[ωB97M-V/C-PCM//B3LYP-D4] Si–O bond cleavage in water of the SiON model cluster Si(NH2)2(OH)–OSiH3 by two equivalents of HF, microsolvated by 3 additional H2O, c(preassociated etchant) = 1 mol/L, associative path (remark: this method missed its lab check): Int3 adduct free energy vs. free reactants (25 °C) = -75.5 kJ/mol, G_rel of the 4th TS (H transfer, 25 °C, zero at separated reactants) = -43.3 kJ/mol, ΔG(separated reactants → adduct Int4) at 25 °C = -54.6 kJ/mol, Gibbs free energy of the fifth transition state (Si–O bond cleavage) relative to the separated reactants at 25 °C = -36.7 kJ/mol, Gibbs energy ΔG of the post-reactive complex relative to the reactants at infinite separation (25 °C) = -93.9 kJ/mol
[r²SCAN-D4/SMD//B3LYP-D4] the aqueous cleavage of the Si-N bond of SiF3-NHSiH3 (a cluster model of silicon nitride) by F⁻, 6 further explicit waters, etchant at 1 mol/L, associative path (remark: this method missed its lab check): Int3 adduct free energy vs. free reactants (25 °C) = -19.7 kJ/mol, ΔG(separated reactants → adduct Int4) at 25 °C = -63.7 kJ/mol, Gibbs free energy of the fifth transition state (Si–N bond cleavage) relative to the separated reactants at 25 °C = -45.3 kJ/mol, Gibbs energy ΔG of the post-reactive complex relative to the reactants at infinite separation (25 °C) = -57.0 kJ/mol
[ωB97M-V/C-PCM//B3LYP-D4] HF2⁻-induced splitting of the Si–N bond of the water-solvated silicon nitride cluster Si(NHSiH3)F2-NHSiH3, 3 additional explicit H₂O, etchant at 1 mol L⁻¹, associative reaction path (remark: this method missed its lab check): Int3 adduct free energy vs. free reactants (25 °C) = 10.9 kJ/mol
[PBE0-D3(BJ)/SMD//B3LYP-D4] reaction of H3PO4 with Sn(OH)3–OSn(OH)3 (model compound for SnO2) that cleaves the Sn–O linkage in aqueous solution, no extra explicit waters, [etchant] = 1 mol/L, route where the incoming group first coordinates the metal (remark: this method missed its lab check; includes the metal's uptake of water; the metal may hold too few waters; forms with a further bridge, which can be much lower, were left out): G_rel of intermediate 3 (bond intact, new non-H2O ligand on metal, zero at separated reactants, 25 °C) = -32.0 kJ/mol, Gibbs energy ΔG of the post-reactive complex relative to the reactants at infinite separation (25 °C) = -21.6 kJ/mol